Computed values

## hexagonal NbScCN [#187], 2 + 2 superlattice
PET-OMat-S (machine-learned potential) results
formation energy from the elements: -1.08 eV atom⁻¹

## hexagonal Au2SrBaSi2 [#187], 4 + 4 superlattice
MS-PBEl results
remark: doubtful: it includes the strain energy of another functional's geometry
formation energy from the elements: -0.61 eV atom⁻¹

## trigonal MoCs2I3Br3 [#156], 1 + 1 superlattice
PET-OMat-S (machine-learned potential) results
formation energy from the elements: -1.11 eV atom⁻¹

## orthorhombic Hf2ScP [#63]
MS0 results
remark: doubtful: it includes the strain energy of another functional's geometry
formation energy from the elements: -0.75 eV atom⁻¹

## SrCaNb2O6 [P4/mmm], 1 + 1 superlattice
DFT-LDA results
remark: doubtful: it includes the strain energy of another functional's geometry
formation energy from the elements: -3.19 eV atom⁻¹

## YGaGe2 [P4/mmm]
GGA-PBEsol results
formation energy from the elements: -0.53 eV atom⁻¹

## tetragonal Al2ZnLaGe [#107]
PET-OMat-S (machine-learned potential) results
formation energy from the elements: -0.45 eV atom⁻¹

## tetragonal AgCd4 [#87]
DFT-LDA results
remark: doubtful: it includes the strain energy of another functional's geometry
formation energy from the elements: 0.03 eV atom⁻¹

## Ta2Ti2WRu3 [P4mm], 2 + 2 superlattice
r²SCAN results
formation energy from the elements: -0.50 eV atom⁻¹

## tetragonal WNi4CoFe2 [#123], 2 + 2 superlattice
GAM results
formation energy from the elements: 0.07 eV atom⁻¹

## trigonal MoNbCN [#164], 2 + 2 superlattice
GGA-PBEsol results
formation energy from the elements: -0.55 eV atom⁻¹

## orthorhombic CuAu2 [#63]
mBEEF results
remark: doubtful: it includes the strain energy of another functional's geometry
formation energy from the elements: -0.07 eV atom⁻¹

## trigonal TaZrSTe3 [#156]
DFT-LDA results
remark: doubtful: it includes the strain energy of another functional's geometry
formation energy from the elements: -0.80 eV atom⁻¹

## monoclinic CuLaCaSe3 [#11]
GGA-PBEsol results
formation energy from the elements: -1.52 eV atom⁻¹

## AgSb [Pmma]
WC results
remark: doubtful: it includes the strain energy of another functional's geometry
formation energy from the elements: 0.08 eV atom⁻¹

## monoclinic RuMnP4 [#10]
PET-OMat-S (machine-learned potential) results
formation energy from the elements: -0.54 eV atom⁻¹

## SiGeS4 [I-4], 1 + 1 superlattice
WC results
formation energy from the elements: -0.50 eV atom⁻¹

## trigonal Sn2Ca6O [#164]
GGA-PBEsol results
formation energy from the elements: -1.13 eV atom⁻¹

## monoclinic Cd4Mg2S4TeSe [#8]
MACE-MPA-0 (machine-learned potential) results
formation energy from the elements: -0.81 eV atom⁻¹

## Ni2Ga2Al [P-3m1]
r2SCAN+rVV10 results
formation energy from the elements: -0.51 eV atom⁻¹

## monoclinic BiSbNb2O8 [#8], 2 + 2 superlattice
GGA-PBEsol results
formation energy from the elements: -2.19 eV atom⁻¹

## tetragonal Pd3Co4Fe [#139]
SOGGA results
formation energy from the elements: 0.07 eV atom⁻¹

## trigonal ZnHg5SeSTe4 [#156], 2 + 2 superlattice
vdW-DF3-opt2 results
formation energy from the elements: -0.14 eV atom⁻¹

## monoclinic La2C2N4BrCl [#6], 1 + 1 superlattice
r²SCAN results
formation energy from the elements: -1.47 eV atom⁻¹

## tetragonal NiPtPdTa [#129], 1 + 1 superlattice
r²SCAN results
formation energy from the elements: -0.54 eV atom⁻¹

## hexagonal Ti2ON [#189], 1 + 1 superlattice
SevenNet-l3i5 (machine-learned potential) results
formation energy from the elements: -2.04 eV atom⁻¹

## orthorhombic MgAsP [#24], 1 + 1 superlattice
MACE-MPA-0 (machine-learned potential) results
formation energy from the elements: -0.25 eV atom⁻¹

## rock-salt vanadium monocarbide [#225]
MS2 results
formation energy from the elements: -0.41 eV atom⁻¹
experiment: formation enthalpy = -100.9 kJ/mol (NaCl type)

## orthorhombic RhIrGe2 [#26], 1 + 1 superlattice
r2SCAN+SOC results
remark: doubtful: it includes the strain energy of another functional's geometry
formation energy from the elements: -0.43 eV atom⁻¹

## TaCo [Pm-3m]
MS-PBEl results
remark: not the ground state
formation energy from the elements: -0.28 eV atom⁻¹

## orthorhombic Zn2Ca3Sr3 [#47], 1 + 1 superlattice
SevenNet-l3i5 (machine-learned potential) results
formation energy from the elements: -0.09 eV atom⁻¹

## tetragonal Sn2Co4MnTi [#123], 1 + 1 superlattice
r²SCAN results
formation energy from the elements: -0.27 eV atom⁻¹